P on the Ni site at the (011) twin boundary in MnP-type NiSi, with 1.51 solute atoms per square nanometre by RPBE (remark: not checked against measurements) → ΔE_seg, most stable site, referenced to the like site in bulk NiSi (negative for binding) -0.35 eV